Compound; Space group; System; Theory; Result
indium niobate (InNbO₄); P2₁2₁2; -; evGW0@r2SCAN; calculated E_g 3.86 eV
lithium peroxide (LiO); P6̄m2; shear strain of +4.5% between the [0001] and [112̄0] directions; DFT (PBEsol); "energy difference ΔE with respect to the unstrained lattice 0.580 meV/atom; σ_shear 0.502 GPa"
Y₅Ag; P4/mmm; -; DFT (PBEsol); "ρ × λ parallel to the c axis 33.74 10⁻¹⁶ Ω m²; ν_H 0.274; longitudinal sound velocity v_l (polycrystalline) 3.886 km/s; polycrystalline shear wave velocity 2.168 km/s; Debye characteristic temperature from elastic data 235.6 K"
RbCl₂F; P4/mmm; -; vdW-DF-C09; mean atomic volume 25.8 Å³/atom